Calculated properties

crystal & space group & case & method & remark & result \\
\hline
Nb$_2$W$_3$Mo$_4$ intermetallic & No. 164 & +1% (0001) biaxial strain, out-of-plane dimension fixed & PET-MAD-S 1.6 (machine-learned potential) & - & lowest optical phonon at the zone centre (negative if imaginary) 99.20 cm⁻¹ \\
Al4Se3S & Cm & - & r²SCAN+D4 & - & calculated band gap 1.62 eV \\
CaF2-type platinum dialuminide & - & - & DFT-LDA & - & lowest optical phonon at the zone centre (negative if imaginary) 243.4 cm⁻¹ \\
lutetium yttrium aluminum oxide (Lu$_2$YAlO$_6$) & No. 148 & - & r2SCAN meta-GGA & without LO-TO splitting & top optical phonon 668 cm-1 \\